Task: estimate the hybrid DFT (HSE06) result for Cd$_{Y}$ in rhombohedral YOF (remark: this charge state isn't settled).
Answer: Cd–F nearest-neighbour bond length for charge +2 2.21 angstrom and displacement of Cd from the lattice site in charge state +2 0.54 angstrom